First-principles data

Within r²SCAN, a (110) slab of Hf4CN3 in #123 (slab thickness = 9.1 Å) is found to have a mean distance to the nearest neighbour of 2.173 Å, a distance between the film's outermost nuclei of 7.081 Å and a shortest distance between two atoms of 2.054 Å.